Computed values

Compound, Case, Theory, Remark, ΔE_diss(0 K) [eV]
fragmentation of gas-phase BH₃(AsH₃)⁺ to AsH₃⁺ and neutral BH₃, -, ωB97M-V//ωB97X-D3(BJ), not checked against measurements, 0.80
gas-phase dissociation SiCp⁻ (rearranged) → Si⁻ + Cp, -, ωB97M-V//ωB97X-D3(BJ), not checked against measurements; a ground state's spin is unsure, 2.47
gas-phase dissociation B(tBu)Cl2⁻ → B(tBu)Cl + Cl⁻, -, ωB97M-V//ωB97X-D3(BJ), not checked against measurements, 1.84
gas-phase release of a singly charged hydrogen cation from HCS⁺ to form CS, -, ωB97M-V//ωB97X-D3(BJ), not checked against measurements, 8.02
gas-phase dissociation 2-C5F8⁻ → CF3CFCCCF3⁻ + F, parent molecule: octafluoro-2-pentyne, ωB97M-V//ωB97X-D3(BJ), not checked against measurements, 2.62
gas-phase dissociation HfCl2(OiPr)⁺ → HfCl2 + OiPr⁺ (rearranged), -, ωB97M-V//ωB97X-D3(BJ), not checked against measurements, 3.78
gas-phase dissociation Ti(NH2)2(NMe2)⁺ → Ti(NH2)2⁺ + NMe2, -, ωB97M-V//ωB97X-D3(BJ), "not checked against measurements; unsure, as CCSD(T) disagrees", 3.69
the gas-phase dissociation TiCl3(NSi2H6)⁻ → TiCl2(NSi2H6)⁻ + Cl, -, ωB97M-V//ωB97X-D3(BJ), not checked against measurements, 4.70
the gas-phase dissociation B(vinyl)3⁺ → B(vinyl)2 + C2H3⁺, -, ωB97M-V//ωB97X-D3(BJ), not checked against measurements, 4.10
the gas-phase dissociation W(vinyl)F5⁺ (rearranged) → W(vinyl)F4 + F⁺, -, ωB97M-V//ωB97X-D3(BJ), not checked against measurements, 12.25
gas-phase dissociation Si(SiMe3)F2⁺ → SiF2⁺ + SiMe3, -, ωB97M-V//ωB97X-D3(BJ), not checked against measurements, 5.47
gas-phase dissociation SnCl(OEt)⁺ → Sn(OEt) + Cl⁺, -, ωB97M-V//ωB97X-D3(BJ), not checked against measurements, 8.01
gas-phase dissociation GeCl2(NEt2)⁺ → GeCl2⁺ + NEt2, -, ωB97M-V//ωB97X-D3(BJ), not checked against measurements; the ion is at best metastable, 4.04
gas-phase fragmentation [Ni(CO)₃(PH₃)]⁺ → [Ni(CO)₃]⁺ + PH₃, -, ωB97M-V//ωB97X-D3(BJ), not checked against measurements; far from the other functionals; the double hybrid and the other functionals disagree, 1.20
gas-phase dissociation GaMe2(SiMe3)⁺ → GaMe(SiMe3) + CH3⁺, -, ωB97M-V//ωB97X-D3(BJ), not checked against measurements, 5.40
gas-phase dissociation MoCp(CO)2⁻ → Mo(CO)2 + Cp⁻, -, ωB97M-V//ωB97X-D3(BJ), not checked against measurements; a ground state's spin is unsure, 4.15
gas-phase dissociation IrCp(PH3)⁻ → Ir(PH3) + Cp⁻, -, ωB97M-V//ωB97X-D3(BJ), not checked against measurements, 2.32
gas-phase dissociation MgCp(SMe)⁻ → MgCp⁻ + SMe, -, ωB97M-V//ωB97X-D3(BJ), not checked against measurements, 2.46
gas-phase release of a singly charged fluorine cation from IF₂⁺ to form IF, -, ωB97M-V//ωB97X-D3(BJ), not checked against measurements, 9.62
the gas-phase dissociation Al(vinyl)2⁻ → Al(vinyl) + C2H3⁻, -, ωB97M-V//ωB97X-D3(BJ), not checked against measurements, 2.61
the gas-phase dissociation FeOCl⁺ → FeCl⁺ + O, -, ωB97M-V//ωB97X-D3(BJ), "not checked against measurements; unsure, as CCSD(T) disagrees; the double hybrid and the other functionals disagree", 1.75
gas-phase dissociation SnH2(py)⁺ → SnH2 + pyridine⁺, py: pyridine, ωB97M-V//ωB97X-D3(BJ), not checked against measurements, 3.20
gas-phase reaction SbOCl₃⁻ → SbOCl₂ + Cl⁻, -, ωB97M-V//ωB97X-D3(BJ), not checked against measurements, 2.05
the gas-phase dissociation SiHMe⁺ → SiMe⁺ + H, -, ωB97M-V//ωB97X-D3(BJ), not checked against measurements, 1.75